DFT results

According to PBEsol+D3(BJ), monoclinic Cd$_2$Mg$_6$Se$_9$Te$_3$Zn$_4$ (#6) has an electron effective mass of 0.11 m₀.

At the DFT-LDA level, triclinic C$_{16}$H$_{11}$ClO (#1) (remark: doubtful) shows an electron effective mass of 6.07 m₀.